Relaxed structures from a DFT study of atomic O adsorbed on Rh(211) precovered with 7.9 O per nm²

They can include metastable forms and reference structures, such as a clean host or a free molecule. Learned potentials proposed many of the starting structures, and made any amorphous part.

A slab (O15Rh120), relaxed in rev-vdW-DF2 with the first 60 atoms held:
135
Lattice="13.4753 0 0 -2.6951 13.2031 0 0 0 22.5" pbc="T T F"
Rh 6.738 0 6
Rh -0.27 1.32 6
Rh 6.199 2.641 6
Rh -0.808 3.961 6
Rh 5.66 5.281 6
Rh -1.347 6.601 6
Rh 5.121 7.922 6
Rh -1.887 9.242 6
Rh 4.582 10.562 6
Rh -2.426 11.883 6
Rh 2.156 0.44 6.778
Rh 8.624 1.76 6.778
Rh 1.617 3.081 6.778
Rh 8.085 4.401 6.778
Rh 1.078 5.721 6.778
Rh 7.546 7.042 6.778
Rh 0.539 8.362 6.778
Rh 7.007 9.682 6.778
Rh 0 11.002 6.778
Rh 6.468 12.323 6.778
Rh 11.05 0.88 7.556
Rh 4.043 2.2 7.556
Rh 10.511 3.521 7.556
Rh 3.504 4.841 7.556
Rh 9.972 6.161 7.556
Rh 2.965 7.482 7.556
Rh 9.433 8.802 7.556
Rh 2.426 10.122 7.556
Rh 8.894 11.443 7.556
Rh 1.887 12.763 7.556
Rh 0 0 8.334
Rh 6.468 1.32 8.334
Rh -0.539 2.641 8.334
Rh 5.929 3.961 8.334
Rh -1.078 5.281 8.334
Rh 5.39 6.601 8.334
Rh -1.617 7.922 8.334
Rh 4.851 9.242 8.334
Rh -2.156 10.562 8.334
Rh 4.312 11.883 8.334
Rh 8.894 0.44 9.112
Rh 1.887 1.76 9.112
Rh 8.355 3.081 9.112
Rh 1.347 4.401 9.112
Rh 7.816 5.721 9.112
Rh 0.808 7.042 9.112
Rh 7.277 8.362 9.112
Rh 0.27 9.682 9.112
Rh 6.738 11.002 9.112
Rh -0.269 12.323 9.112
Rh 4.312 0.88 9.89
Rh 10.78 2.2 9.89
Rh 3.773 3.521 9.89
Rh 10.241 4.841 9.89
Rh 3.234 6.161 9.89
Rh 9.702 7.482 9.89
Rh 2.695 8.802 9.89
Rh 9.163 10.122 9.89
Rh 2.156 11.443 9.89
Rh 8.624 12.763 9.89
Rh 12.107 6.637 10.628
Rh 5.114 7.883 10.648
Rh 11.572 9.294 10.642
Rh 11.025 11.916 10.649
Rh 4.048 13.176 10.636
Rh 13.193 1.368 10.659
Rh 6.189 2.604 10.668
Rh 12.64 4 10.667
Rh 5.653 5.239 10.679
Rh 4.576 10.524 10.662
Rh 2.144 0.467 11.375
Rh 8.605 1.72 11.446
Rh 8.058 4.358 11.422
Rh 1.049 5.753 11.404
Rh 7.544 7.001 11.418
Rh 0.527 8.401 11.386
Rh 6.974 9.637 11.443
Rh -0.042 11.039 11.43
Rh 6.468 12.295 11.385
Rh 1.579 3.095 11.476
Rh 10.496 3.496 12.146
Rh 3.488 4.843 12.148
Rh 2.412 10.132 12.15
Rh 11.057 0.863 12.153
Rh 4.023 2.207 12.16
Rh 9.963 6.16 12.173
Rh 2.952 7.494 12.169
Rh 9.437 8.777 12.152
Rh 8.872 11.428 12.187
Rh 1.868 12.769 12.172
Rh -1.575 8.092 12.946
Rh -0.025 0.153 12.997
Rh 6.541 1.154 13.02
Rh -1.08 5.495 13.024
Rh 5.382 6.441 13.015
Rh 4.31 11.732 12.991
Rh -0.561 2.864 13.108
Rh 5.956 3.796 13.111
Rh 4.88 9.095 13.075
Rh 11.28 10.69 13.081
Rh 1.327 4.596 13.734
Rh 0.795 7.229 13.68
Rh 0.202 9.841 13.742
Rh -0.257 12.496 13.721
Rh 8.945 0.315 13.815
Rh 8.415 2.931 13.764
Rh 7.317 8.222 13.809
Rh 6.801 10.828 13.777
Rh 1.841 1.983 13.906
Rh 7.932 5.538 13.862
O 1.068 0.336 14.648
Rh 10.877 1.925 14.601
Rh 10.352 4.572 14.632
O 6.464 6.616 14.64
Rh 10.023 7.315 14.627
Rh 9.214 9.881 14.587
O 5.415 11.862 14.632
Rh 8.827 12.498 14.643
Rh 4.325 1.288 14.659
Rh 3.747 4.007 14.73
Rh 3.242 6.603 14.653
Rh 2.574 9.148 14.654
Rh 2.182 11.823 14.65
O 5.931 0.274 14.804
O 11.564 6.131 14.79
O 5.462 3.173 14.922
O 12.069 3.363 14.903
O 4.273 8.28 14.851
O 10.412 11.334 14.883
O 8.518 4.214 15.27
O 2.246 5.089 15.393
O 8.546 8.301 15.435
O 1.19 10.278 15.386
O 10.142 0.38 15.467
O 2.926 2.273 15.547

A slab (O15Rh120), relaxed in rev-vdW-DF2 with the first 60 atoms held:
135
Lattice="13.4753 0 0 -2.6951 13.2031 0 0 0 22.5" pbc="T T F"
Rh 6.738 0 6
Rh -0.27 1.32 6
Rh 6.199 2.641 6
Rh -0.808 3.961 6
Rh 5.66 5.281 6
Rh -1.347 6.601 6
Rh 5.121 7.922 6
Rh -1.887 9.242 6
Rh 4.582 10.562 6
Rh -2.426 11.883 6
Rh 2.156 0.44 6.778
Rh 8.624 1.76 6.778
Rh 1.617 3.081 6.778
Rh 8.085 4.401 6.778
Rh 1.078 5.721 6.778
Rh 7.546 7.042 6.778
Rh 0.539 8.362 6.778
Rh 7.007 9.682 6.778
Rh 0 11.002 6.778
Rh 6.468 12.323 6.778
Rh 11.05 0.88 7.556
Rh 4.043 2.2 7.556
Rh 10.511 3.521 7.556
Rh 3.504 4.841 7.556
Rh 9.972 6.161 7.556
Rh 2.965 7.482 7.556
Rh 9.433 8.802 7.556
Rh 2.426 10.122 7.556
Rh 8.894 11.443 7.556
Rh 1.887 12.763 7.556
Rh 0 0 8.334
Rh 6.468 1.32 8.334
Rh -0.539 2.641 8.334
Rh 5.929 3.961 8.334
Rh -1.078 5.281 8.334
Rh 5.39 6.601 8.334
Rh -1.617 7.922 8.334
Rh 4.851 9.242 8.334
Rh -2.156 10.562 8.334
Rh 4.312 11.883 8.334
Rh 8.894 0.44 9.112
Rh 1.887 1.76 9.112
Rh 8.355 3.081 9.112
Rh 1.347 4.401 9.112
Rh 7.816 5.721 9.112
Rh 0.808 7.042 9.112
Rh 7.277 8.362 9.112
Rh 0.27 9.682 9.112
Rh 6.738 11.002 9.112
Rh -0.269 12.323 9.112
Rh 4.312 0.88 9.89
Rh 10.78 2.2 9.89
Rh 3.773 3.521 9.89
Rh 10.241 4.841 9.89
Rh 3.234 6.161 9.89
Rh 9.702 7.482 9.89
Rh 2.695 8.802 9.89
Rh 9.163 10.122 9.89
Rh 2.156 11.443 9.89
Rh 8.624 12.763 9.89
Rh 13.194 1.315 10.594
Rh 12.659 3.96 10.638
Rh 5.096 7.914 10.627
Rh 6.732 0.005 10.667
Rh 6.181 2.637 10.655
Rh 5.656 5.283 10.655
Rh 12.111 6.594 10.7
Rh 11.58 9.253 10.662
Rh 4.579 10.56 10.66
Rh 11.04 11.88 10.667
Rh 2.14 0.428 11.389
Rh 8.635 1.758 11.392
Rh 1.624 3.077 11.41
Rh 8.075 4.369 11.446
Rh 1.041 5.701 11.425
Rh 7.521 7.026 11.416
Rh 0.516 8.369 11.39
Rh 6.977 9.676 11.404
Rh -0.021 11.017 11.427
Rh 6.451 12.327 11.389
Rh 3.523 4.843 12.13
Rh 11.008 0.879 12.222
Rh 4.028 2.195 12.207
Rh 10.5 3.503 12.196
Rh 9.978 6.175 12.169
Rh 2.92 7.472 12.183
Rh 9.389 8.783 12.178
Rh 2.403 10.126 12.199
Rh 8.886 11.436 12.181
Rh 1.904 12.756 12.195
Rh 13.462 0.033 12.938
Rh -0.488 2.663 12.861
Rh 6.418 1.33 13.013
Rh 5.9 3.991 13.01
Rh 4.795 9.212 13.003
Rh 4.257 11.839 13.042
Rh -1.059 5.24 13.1
Rh 5.332 6.564 13.058
Rh 11.8 7.866 13.116
Rh -2.16 10.641 13.14
Rh 1.374 4.389 13.745
Rh 7.724 5.663 13.738
Rh 0.803 7.053 13.688
Rh 0.307 9.7 13.734
Rh 6.721 11.018 13.712
Rh 1.875 1.765 13.812
Rh 8.354 3.08 13.815
Rh 7.195 8.374 13.786
Rh -0.233 12.334 13.788
Rh 8.86 0.429 13.947
O -0.221 1.477 14.483
Rh 3.786 3.544 14.477
Rh 3.154 6.177 14.488
O 5.356 7.963 14.485
Rh 2.604 8.685 14.521
O -1.454 9.291 14.488
Rh 4.288 1 14.567
Rh 10.24 5.013 14.616
Rh 9.567 7.485 14.561
Rh 9.052 10.066 14.598
Rh 8.777 12.612 14.601
O 7.399 1.602 14.683
Rh 2.189 11.437 14.655
O 5.343 11.95 14.698
Rh 11.307 2.315 14.827
O 12.03 4.252 14.844
O 10.316 11.457 14.937
O 2.44 0.477 15.216
O 10.317 0.696 15.356
O 9.646 3.252 15.358
O 8.697 5.895 15.419
O 2.498 4.618 15.474
O 8.224 8.618 15.515
O 2.494 12.998 15.674
O 2.684 10 15.807

A slab (O14Rh120), relaxed in rev-vdW-DF2 with the first 60 atoms held:
134
Lattice="13.4753 0 0 -2.6951 13.2031 0 0 0 22.5" pbc="T T F"
Rh 6.738 0 6
Rh -0.27 1.32 6
Rh 6.199 2.641 6
Rh -0.808 3.961 6
Rh 5.66 5.281 6
Rh -1.347 6.601 6
Rh 5.121 7.922 6
Rh -1.887 9.242 6
Rh 4.582 10.562 6
Rh -2.426 11.883 6
Rh 2.156 0.44 6.778
Rh 8.624 1.76 6.778
Rh 1.617 3.081 6.778
Rh 8.085 4.401 6.778
Rh 1.078 5.721 6.778
Rh 7.546 7.042 6.778
Rh 0.539 8.362 6.778
Rh 7.007 9.682 6.778
Rh 0 11.002 6.778
Rh 6.468 12.323 6.778
Rh 11.05 0.88 7.556
Rh 4.043 2.2 7.556
Rh 10.511 3.521 7.556
Rh 3.504 4.841 7.556
Rh 9.972 6.161 7.556
Rh 2.965 7.482 7.556
Rh 9.433 8.802 7.556
Rh 2.426 10.122 7.556
Rh 8.894 11.443 7.556
Rh 1.887 12.763 7.556
Rh 0 0 8.334
Rh 6.468 1.32 8.334
Rh -0.539 2.641 8.334
Rh 5.929 3.961 8.334
Rh -1.078 5.281 8.334
Rh 5.39 6.601 8.334
Rh -1.617 7.922 8.334
Rh 4.851 9.242 8.334
Rh -2.156 10.562 8.334
Rh 4.312 11.883 8.334
Rh 8.894 0.44 9.112
Rh 1.887 1.76 9.112
Rh 8.355 3.081 9.112
Rh 1.347 4.401 9.112
Rh 7.816 5.721 9.112
Rh 0.808 7.042 9.112
Rh 7.277 8.362 9.112
Rh 0.27 9.682 9.112
Rh 6.738 11.002 9.112
Rh -0.269 12.323 9.112
Rh 4.312 0.88 9.89
Rh 10.78 2.2 9.89
Rh 3.773 3.521 9.89
Rh 10.241 4.841 9.89
Rh 3.234 6.161 9.89
Rh 9.702 7.482 9.89
Rh 2.695 8.802 9.89
Rh 9.163 10.122 9.89
Rh 2.156 11.443 9.89
Rh 8.624 12.763 9.89
Rh 6.183 2.655 10.618
Rh 12.652 3.92 10.644
Rh 5.638 5.312 10.633
Rh 11.049 11.856 10.646
Rh 6.726 0.037 10.658
Rh 13.202 1.281 10.672
Rh 12.122 6.561 10.651
Rh 5.093 7.953 10.68
Rh 11.576 9.202 10.675
Rh 4.56 10.59 10.651
Rh 8.6 1.777 11.445
Rh 1.622 3.056 11.362
Rh 8.065 4.427 11.388
Rh 1.053 5.687 11.416
Rh 7.512 7.068 11.388
Rh 0.496 8.325 11.431
Rh -0.007 10.982 11.387
Rh 6.464 12.345 11.379
Rh 2.139 0.409 11.456
Rh 6.96 9.696 11.46
Rh 9.924 6.192 12.142
Rh 1.891 12.748 12.149
Rh 11.048 0.896 12.16
Rh 4.028 2.213 12.195
Rh 10.499 3.528 12.167
Rh 3.509 4.827 12.196
Rh 2.956 7.455 12.161
Rh 9.393 8.815 12.165
Rh 2.39 10.111 12.187
Rh 8.882 11.455 12.188
Rh 5.966 4.059 12.908
Rh 6.471 1.471 13.049
Rh -0.488 2.495 13.039
Rh -1.028 5.135 13.011
Rh 11.32 10.419 12.997
Rh 4.29 12.028 13
Rh 5.296 6.654 13.059
Rh 11.871 7.751 13.082
Rh 4.774 9.359 13.077
Rh -2.646 13.064 13.087
Rh 8.357 3.271 13.698
Rh 1.383 4.281 13.692
Rh 0.823 6.918 13.726
Rh 6.723 11.131 13.739
Rh 8.87 0.651 13.836
Rh 2.003 1.649 13.795
Rh 7.806 5.819 13.771
Rh 7.158 8.52 13.849
Rh 0.31 9.534 13.755
Rh -0.217 12.22 13.827
Rh 10.215 5.192 14.505
Rh 4.378 0.695 14.555
Rh 10.818 2.556 14.64
Rh 3.191 5.914 14.647
Rh 9.624 7.785 14.64
Rh 2.661 8.547 14.638
O -1.059 10.558 14.644
Rh 2.349 11.218 14.632
Rh 8.593 13.086 14.634
O 0.672 2.736 14.68
Rh 4.337 3.387 14.706
O 6.409 6.836 14.679
Rh 9.209 10.477 14.656
O 5.374 12.218 14.656
O 5.748 1.996 14.909
O 11.833 4.172 14.876
O 11.306 6.943 14.871
O 3.898 9.987 14.856
O 10.236 12.149 14.865
O 8.307 8.931 15.432
O 9.976 1.012 15.472
O 1.76 7.058 15.476
O 0.997 12.33 15.464
O 3.992 4.757 15.885
